First-principles data

HSE06 gives Sr2GaN (Pnma) an atomic volume of 24.5 Å^3/atom.

r2SCAN+rVV10 predicts that MgAl₈ (No. 139) has a total magnetic moment per atom of 0.00 μ_B/atom.

r2SCAN gives the (11-1) surface of NiTeO4 (P21/c) (remark: with the H2O split) a H₂O adsorption energy at a metal or metalloid cation site of -2.22 eV.

r2SCAN predicts that ZnGaAlO₄ (No. 95) has a total magnetic moment per atom of 0.00 μ_B/atom.

HSE06 predicts that Cu2CdSnTeS3 (Cm) has a theoretical bandgap of 0.87 eV.

r2SCAN predicts that Ca3ZnMnO6 (R-3c) has a shear modulus of 75 GPa and an E-modulus of 191 GPa.

r2SCAN predicts that SrGa₂As₂ (No. 10) has a mass density of 5.14 g cm⁻³, an energy relative to the most stable decomposition products of -22 meV atom⁻¹ and a cohesive energy per atom of 3.42 eV atom⁻¹. Experiment gives it a density of 5.175 g/cm³ (monoclinic, 200 K, X-ray density).

r2SCAN gives La2Cu2Ga (Immm) a shear modulus of 19 GPa and an E-modulus of 51 GPa.